| Compound | Space group | System | Theory | Remark | Result |
|---|---|---|---|---|---|
| HfSi4Ti3 | Pm, monoclinic | Ta-for-Hf substitution, 1 in 4 | GGA-PBEsol | - | density of electronic states g(E) within roughly 0.4 eV on either side of the Fermi level 0.381 states/eV per atom |
| B4MoW | R3m, rhombohedral | S-for-B substitution (site 2 of 4), 1 in 16 | GGA-PBEsol | doubtful: it includes the strain energy of another functional's geometry | substitution energy 2.27 eV |
| TiSnSi2O8 | Pm | - | GW (G₀W₀@PBE) | - | computed band gap 3.53 eV |
| A15 IrNb3 | - | W-for-Nb substitution, 1 in 24 | GGA-PBEsol | - | lattice parameter a 5.103 Å; ⟨d_NN⟩ (dopant site, 14-fold coordination) 2.953 Å; atomic volume change ΔΩ/Ω_0 -0.385 % |